Ni₅Pu [P6/mmm] | r²SCAN | calculated band gap 0.00 eV
ZnB₃O₇H₃ [P2₁/c] | HSE | calculated band gap 6.91 eV
TiAl₂Cl₈ [C2/c] | HSE | calculated band gap 3.07 eV
ordered Cs₂.₅Na₀.₅As [P6₃/mmc] | HSE | calculated band gap 0.51 eV
Sn₂BaTe₃ [Pmc2₁] | HSE | calculated band gap 0.92 eV
HfSe₂O₈ [P-3m1] | r2SCAN+rVV10 | calculated band gap 4.55 eV
Ag₅Y₂F₁₂ [C2/m] | HSE | calculated band gap 1.96 eV
Tl4BiF7 [C2/m] | HSE | calculated band gap 3.75 eV
Rb2MgZnCl6 [R-3m] | HSE | calculated band gap 5.07 eV
Co₂YLa₃ [C2/m] | r²SCAN | calculated band gap 0.00 eV
CoPdP [P4/nmm] | HSE | calculated band gap 0.00 eV
TiNaCs₂F₆ [C2/m] | HSE | calculated band gap 3.24 eV
AuGe₁₃Si₁₇P [P1] | r²SCAN | calculated band gap 0.00 eV
C16H32Cl2Ga2N2O2 [P-1] | HSE | calculated band gap 3.89 eV
C₂₆H₂₆S₂ [P-1] | HSE | calculated band gap 3.12 eV
La2CoAgGa [P4/mmm] | r²SCAN | calculated band gap 0.00 eV